HSE06 at r2SCAN's lattice gives C on O's site next to S on O's site in monoclinic HfO2 (space group P21/c) (charge +2, at a 3-fold site of O, C1 symmetry) (remark: the structure may be metastable in r2SCAN) a d(C–O) at the defect of 1.495 angstrom.
r2SCAN+rVV10 predicts that a C atom (in C5H7CuO2; bonded to O and 2 C; one of 2 alike) of the adsorbed product of the step Cu(acac)2 → Cu(acac)* + acac* on uncovered (0001) face of ruthenium (at a coverage of 0.99/nm²) (remark: the product may have lower forms) has a d_C-O of 1.26 angstrom, a C-C bond length (min) of 1.43 angstrom, a longest C–C bond length of 1.50 angstrom and a vertical distance above the highest heavy atom of the adsorbate-free surface of 3.0 angstrom.
r2SCAN+rVV10 predicts that a C atom (in C5MoO5; bonded to O and Mo; one of 2 alike) of reacted Mo(CO)6 (split into C5MoO5 (on Al and Ru) and CO (on Al and Ru)) on bare RuAl(110) (coverage 1.00 per nm²) (remark: other products may be lower) has a d_C-O of 1.14 angstrom, a d_C-Mo of 2.07 angstrom and a vertical distance above the highest heavy atom of the adsorbate-free surface of 3.4 angstrom.